one Cu atom on free-standing monolayer InSe with one Se vacancy in the upper face
functional: HSE06+rVV10 on r²SCAN+rVV10 geometries
remark: not checked against measurements; leaving the opening costs more
Eb for penetration through the sheet, from the most stable site: 1.11 eV